Calculated properties

hybrid DFT (HSE06) gives Co2NiAl (P4/mmm, no. 123) (ε = -3% along [110], all other strain components zero) a net magnetization of 0.84 μ_B/atom.
DFT (PBEsol) gives LaMoO4 (C2/c) a net magnetization of 0.16 μ_B/atom.
HSE06+D3(BJ) predicts that VSnS3Se (P3m1, no. 156) (in the unit cell of VPtS3Se) has a net magnetization of 0.17 μ_B/atom.
PBEsol+U gives LiFeI4 (I-4) (remark: not the ground state) a net magnetization of 0.83 μ_B/atom.
DFT (r2SCAN) gives Fe8Co2AlSn (I4/mmm, no. 139) a net magnetization of 2.03 μ_B/atom.
DFT (PBEsol) gives Ba2CrSbO6 (Fm-3m, no. 225) (+1.5% (111) biaxial strain) a net magnetization of 0.30 μ_B/atom.
hybrid DFT (HSE06) gives Li2ReBr2Cl4 (P-1) (remark: not the ground state) a net magnetization of 0.33 μ_B/atom.
PBEsol+SOC gives rhombohedral LaFeO3 (uniaxial strain ε = -3% along [0001]) a net magnetization of 0.69 μ_B/atom. In experiments on unstrained LaFeO3 (orthorhombic perovskite, Pnma), the saturation moment per atom is 0.0088 μB (single crystal, in a saturating field, weak ferromagnetic moment of canted antiferromagnet).
hybrid DFT (HSE06) predicts that CsKFeGeTe4 (I222) has a net magnetization of 0.50 μ_B/atom.
DFT (PBEsol) predicts that Co2Fe (C2/c, no. 15) (uniaxial strain ε = +2.4% along [010]) has a net magnetization of 1.87 μ_B/atom.
MS2 gives NiGe (P63/mmc, no. 194) (in the unit cell of NiSn) a net magnetization of 0.00 μ_B/atom.
DFT (PBEsol) gives PtNi3O6 (R3) (+1% biaxial strain in the (0001) plane) a net magnetization of 0.00 μ_B/atom.
DFT (r2SCAN) gives Fe2Ni2Ga (R-3m, no. 166) a net magnetization of 1.33 μ_B/atom.
HSE03 predicts that Mn2PdGe (P4/mmm, no. 123) has a net magnetization of 2.12 μ_B/atom.
DFT (PBEsol) gives MgMn3SeSTe2 (Pm, no. 6) (in the unit cell of MgCd3SeSTe2) a net magnetization of 1.88 μ_B/atom.
DFT (r2SCAN) gives NiGeO3 (R3c) (on the lattice of NiSnO3) a net magnetization of 0.40 μ_B/atom.